Calculated properties

IrRhZnSi (iridium rhodium zinc silicide) [F-43m], (110) surface plane, d_slab = 4.2 Å by DFT-LDA => work function 4.96 eV
MgLa2Al intermetallic [Fm-3m], (110) surface plane, d_slab = 10.8 Å by DFT (PBEsol) => work function 3.10 eV
CaSc2Zn9 intermetallic [C2/m], (100) surface plane, d_slab = 12.8 Å by DFT (PBEsol) => work function 3.94 eV
AgCu9 intermetallic [Cmmm], (100) surface plane, d_slab = 3.6 Å by r2SCAN+SOC => work function 4.64 eV